Calculations on CsPb [I4_1/acd, no. 142] with DFT (r2SCAN) yield a first-neighbor distance r(Pb–Pb) of 3.10 Å and a dNN(Cs–Pb) of 4.04 Å. With DFT (r2SCAN), we obtain for YPd4Zn2Al [R-3m, no. 166] a dNN(Pd–Al) of 2.45 Å, a dNN(Pd–Zn) of 2.62 Å and a dNN(Y–Pd) of 2.88 Å. With DFT (r2SCAN), we obtain for ordered AuIn0.5Al0.5 [P2_1/m, no. 11] a dNN(Au–Al) of 2.56 Å and a dNN(Au–In) of 2.82 Å. With r²SCAN+rVV10, we obtain for C5H6AgClN2O4 [P-1] a dNN(N–H) of 1.02 Å, a dNN(C–H) of 1.08 Å, a dNN(C–N) of 1.35 Å, a dNN(O–Cl) of 1.45 Å and a dNN(Ag–N) of 2.13 Å. Calculations on GaAm2SbO7 [Imma, no. 74] with DFT (r2SCAN) yield a dNN(Sb–O) of 1.98 Å, a dNN(Ga–O) of 2.00 Å and a dNN(Am–O) of 2.23 Å. Calculations on C10H4N4S2 [P2_1/c, no. 14] with r²SCAN+rVV10 yield a dNN(C–H) of 1.08 Å, a dNN(C–N) of 1.34 Å, a first-neighbor distance r(C–C) of 1.36 Å and a dNN(N–S) of 1.61 Å. With DFT (r2SCAN), we obtain for ordered W0.75Mo2.25Ge [Pm, no. 6] a first-neighbor distance r(Mo–Mo) of 2.46 Å, a dNN(W–Mo) of 2.47 Å and a dNN(Mo–Ge) of 2.75 Å. Calculations on Sc2Mo4Si5 [Ibam] with DFT (r2SCAN) yield a first-neighbor distance r(Si–Si) of 2.41 Å, a dNN(Mo–Si) of 2.45 Å, a first-neighbor distance r(Mo–Mo) of 2.56 Å and a dNN(Sc–Si) of 2.71 Å. With r²SCAN+U, we obtain for CuZnP2O7 [P-1, no. 2] a dNN(P–O) of 1.50 Å, a dNN(Cu–O) of 1.90 Å and a dNN(Zn–O) of 1.97 Å. With DFT (r2SCAN), we obtain for Cu7Ag2Au2 [P-1, no. 2] a first-neighbor distance r(Cu–Cu) of 2.45 Å, a dNN(Cu–Au) of 2.57 Å and a dNN(Cu–Ag) of 2.62 Å. With r²SCAN+rVV10, we obtain for Bi3CrSe6 [P2_1/m, no. 11] a dNN(Cr–Se) of 2.49 Å and a dNN(Bi–Se) of 2.73 Å. With DFT (r2SCAN), we obtain for Ca3Au [P2_1/m, no. 11] a dNN(Ca–Au) of 2.98 Å.